Computed values

[PBEsol] Ag1 Bi6 In12 (space group R-3), (10-11)-oriented surface, thickness t = 16.2 Å: workfunction = 3.95 eV
[r2SCAN] Au2 Pd1 Zn6 (space group C2/m), (100)-oriented surface, thickness t = 12.5 Å: workfunction = 4.27 eV
[LDA] N5 Ti1 V1 Zr3 (space group Imm2), (010)-oriented surface, thickness t = 8.9 Å (remark: not the ground state; doubtful): workfunction = 2.75 eV
[PBEsol+D3] CdTe (cadmium(II) telluride) (space group Pmmn), (001)-oriented surface, thickness t = 13.8 Å: workfunction = 4.35 eV; vs experiment: CdTe (F-43m): work function = 5.5 eV (p-type, approximate)
[PBEsol] Ba1 Pd2 Sb2, (100) film, around 7 angstroms thick, outermost palladium swapped out for nickel: workfunction = 3.66 eV
[r2SCAN] Fe4 Ni1 Pt1, (110) film, ~8 Å thick, indexed on the ordered crystal's axes, outermost Fe replaced by Ru (remark: doubtful): workfunction = 5.30 eV
[PBEsol] Mo1 Zn3 (space group Pm-3m), (111)-oriented surface, thickness t = 8.8 Å: workfunction = 4.54 eV
[vdW-DF2] In1 Mg1 Pt2, (100) film, t_film ≈ 8 Å, surface ∥ parent {110}_tet, Sn replacing the outermost In: workfunction = 4.06 eV